First-principles data

hydroxylated monoclinic ZrO2(-111), with 4.5 bridging OH per nm², Cl atom (bonded to Si; accepting an H bond from O) of intact adsorbed SiCl4, coverage 0.75 per nm²; HSE06 ΔSCF on r²SCAN+rVV10 geometries (remark: its lab check passed, but had no case like this; partly dissociated, with a bond stretched by over 18%; a bond of the surface opens); Cl 2p3/2 binding energy (referenced to the vacuum level of the adsorbate-free surface, calibrated to one measured line) 203.30 eV
hydroxylated (-111) face of monoclinic-phase HfO2 bearing 2.3 terminal and 2.3 bridging OH groups per square nanometer, Cl atom (bonded to S, and to Hf of the surface) of intact adsorbed SOCl2, surface coverage 0.76 nm⁻²; r²SCAN ΔSCF on r²SCAN+rVV10 geometries (remark: its lab check passed, but had no case like this; partly dissociated, with a bond stretched by over 18%; at best metastable, as a reacted form is lower); Cl 2p3/2 binding energy (referenced to the vacuum level of the adsorbate-free surface, calibrated to one measured line) 203.38 eV
chlorine-passivated Si0.5Ge0.5(100)-2×1 surface (one Cl on each dimer atom), Cl atom (bonded to Si of the surface; Cl-surface Si 2.06 Å) of reacted Cl2 (split into 2 × Cl (on Si)), surface coverage 0.82 nm⁻²; r²SCAN ΔSCF on r²SCAN+rVV10 geometries (remark: one random arrangement of the alloy; other products may be lower); Cl 2p3/2 binding energy (referenced to the vacuum level of the adsorbate-free surface, calibrated to one measured line) 204.75 eV
F–Si(100)(2×1) with one Si–F bond per dimer atom, Cl atom (bonded to Zr; one of 4 alike) of intact adsorbed ZrCl4, surface coverage 0.85 nm⁻²; PBEsol ΔSCF on r²SCAN+rVV10 geometries (remark: its lab check passed, but had no case like this; at best metastable, as a reacted form is lower); Cl 2p3/2 binding energy (referenced to the vacuum level of the adsorbate-free surface, calibrated to one measured line) 204.85 eV
uncovered (110) face of tungsten, Cl atom (in Cl3Si; bonded to Si) of the adsorbed product of the step SiCl4 → SiCl3* + Cl*, surface coverage 0.88 nm⁻²; r²SCAN ΔSCF on r²SCAN+rVV10 geometries (remark: its lab check passed, but had no case like this; the product may have lower forms; a charge-transfer final state, so the main line may lie higher); binding energy of the Cl 2p3/2 photoemission line (zero at the Fermi level, calibrated using one measured line) 199.05 eV
amorphous Al2O3 with 7.2 OH groups/nm², Cl atom (bonded to Mo; accepting 2 H bonds from O; one of 4 alike) of intact adsorbed MoCl5, surface coverage 0.90 nm⁻²; PBEsol ΔSCF on r²SCAN+rVV10 geometries (remark: its lab check passed, but had no case like this; one small patch, and a learned potential made the glass; the surface is metastable, as it has a lower form); Cl 2p3/2 binding energy (referenced to the vacuum level of the adsorbate-free surface, calibrated to one measured line) 203.73 eV
uncovered (0001) face of cobalt, Cl atom (bonded to 3 Co of the surface; one of 2 alike) of the adsorbed product of the step TiCl3* → TiCl2* + Cl* (earlier: TiCl4 dissociates at its bond to Cl), surface coverage 1.19 nm⁻²; r²SCAN ΔSCF on r²SCAN+rVV10 geometries (remark: its lab check passed, but had no case like this; the product may have lower forms); binding energy of the Cl 2p3/2 photoemission line (zero at the Fermi level, calibrated using one measured line) 198.63 eV
clean (100)-oriented MgO surface, Cl atom (in Cl3Si; bonded to Si; Cl-Si 2.11 Å) of the adsorbed product of the step Si2Cl6 → SiCl3* + SiCl3* (SiCl3 = trichlorosilyl), surface coverage 0.71 nm⁻²; r²SCAN ΔSCF on r²SCAN+rVV10 geometries (remark: its lab check passed, but had no case like this; the product may have lower forms); Cl 2p3/2 binding energy (referenced to the vacuum level of the adsorbate-free surface, calibrated to one measured line) 203.03 eV
amorphous SiO2 with surface densities of 2.1 OSi(CH3)3 and 2.1 OH per nm², Cl atom (bonded to Hf; Cl-Hf 2.34 Å; one of 2 alike) of intact adsorbed HfCl4, surface coverage 0.69 nm⁻²; HSE06 ΔSCF on r²SCAN+rVV10 geometries (remark: its lab check passed, but had no case like this; one small patch, and a learned potential made the glass; the surface is metastable, as it has a lower form); Cl 2p3/2 binding energy (referenced to the vacuum level of the adsorbate-free surface, calibrated to one measured line) 203.63 eV